DFT results

* TiO2 in P3221, +1.5% biaxial strain in the (0001) plane: PBEsol0 calculated min. direct gap 5.832 eV; vs observed: unstrained TiO2 (anatase, I41/amd): smallest direct gap 3.5 eV